- O interstitial in amorphous In-Ga-Zn-O (In:Ga:Zn = 5:1:6), at a site where it rests at charge 0 as a peroxide ion, with O bonded to Zn at 1.97 Å, Zn at 1.99 Å, and O bonded to In at 2.15 Å, In at 2.24 Å: DD-PBE0 (remark: a learned potential made the glass; not checked against measurements, and a related check on crystals missed; a single hole may be bound too weakly; one site in one model; includes a lasting rearrangement of the glass; a lower form of another sort isn't counted) (-/2-) double acceptor level below the conduction band 1.66 eV, (-/2-) double acceptor level above the valence band 1.31 eV
- t-ZrO₂ (101) slab in vacuum (P42/nmc, 6 cation layers), indexed on a 3.6 × 3.6 × 5.2 Å cell, bare, doped with 2 Ga for Zr and 1 O vacancy per 45 Å² cell, dopants in the middle layers: r2SCAN+rVV10 (remark: not checked against measurements; the doped film is only metastable; the k-mesh can miss a band edge) IE (higher-E_vac face) 7.16 eV, ionisation potential referenced to the lower of the two faces' vacuum levels 7.08 eV, depth of the conduction band minimum below the higher of the two surface vacuum levels 3.28 eV, electron affinity E_ea of the termination with the lower vacuum energy 3.21 eV, calculated E_g (counting any surface states) 3.88 eV
- Si(100)-(2×1), with one F on each dimer atom, O atom (in C5H2F6O2; bonded to H and C; donating an H bond to O) of reacted hexafluoroacetylacetone (enol) (inserted into a surface Si-Si bond), coverage 0.85 per nm²: r2SCAN on r2SCAN+rVV10 geometries (remark: other products may be lower) atoms-in-molecules (AIM) charge on O in the ground state -1.18 e, Bader charge on core-ionised O, counting the hole's positive charge -0.71 e, ΔN_Bader of the adsorbate (core-hole state minus ground state, overestimates charge transfer) 0.17
- reconstructed F-terminated amorphous SiO₂, one impact of a neutral 50 eV Ar atom, incident along the normal, on a line that passes 0.56 Å from F 1.4 Å below the top and 0.92 Å from Si 2.3 Å below the top, slab at 0 K, at the moment of the greatest force on the projectile: PBEsol on r2SCAN geometries (remark: not checked against measurements; one trajectory, not a mean; a learned potential made the glass) PE vs. resting slab + distant projectile 15.05 eV